Computed values

## Ca4PNbS8 (C2/m)
PBE results
unit-cell parameter a: 15.03 Å
b lattice parameter: 4.750 Å
cell parameter along the c axis: 9.400 Å
density: 2.807 g cm⁻³
mean nearest-neighbor separation: 2.527 Å
conventional unit cell angle β: 107.6 °

## GeSi3C3Sn (P3m1, No. 156)
PBE results
unit-cell parameter a: 3.382 Å
cell parameter along the c axis: 11.53 Å
density: 4.530 g cm⁻³
mean nearest-neighbor separation: 2.003 Å

## La2YAl3O9 (Cmmm), -0.8% biaxial strain in the (001) plane
PBE results
unit-cell parameter a: 5.313 Å
b lattice parameter: 15.92 Å
cell parameter along the c axis: 3.806 Å
density: 6.104 g cm⁻³
mean nearest-neighbor separation: 2.028 Å
shortest Al–X distance (X in the first shell): 1.869 Å

## Hf2ZrTiO8 (R3m, No. 160), under 8 GPa
r2SCAN results
unit-cell parameter a: 3.522 Å
cell parameter along the c axis: 34.03 Å
density: 8.505 g cm⁻³
mean nearest-neighbor separation: 2.112 Å
shortest O–X distance (X in the first shell): 2.002 Å
maximum first-shell O–neighbour separation r_max: 2.474 Å

## V2S3O10 (C2/c, No. 15)
PBE+U results
unit-cell parameter a: 12.81 Å
b lattice parameter: 8.164 Å
cell parameter along the c axis: 7.498 Å
conventional unit cell angle β: 105.8 °

## Mo2SSe3, sheet, +2% uniaxial strain along a shortest lattice vector
PBE results
unit-cell parameter a: 3.349 Å
b lattice parameter: 5.655 Å
mean nearest-neighbor separation: 2.474 Å
separation of the outermost nuclei along the surface normal: 3.375 Å
shortest S–X distance (X in the first shell): 2.405 Å
maximum first-shell S–neighbour separation r_max: 2.430 Å

## BiNbTe2 (P-3m1, No. 164)
PBE results
unit-cell parameter a: 3.585 Å
cell parameter along the c axis: 10.18 Å
density: 8.162 g cm⁻³
mean nearest-neighbor separation: 3.001 Å

## RbCaCr4As4 (P4/mmm)
PBE results
unit-cell parameter a: 4.107 Å
cell parameter along the c axis: 12.88 Å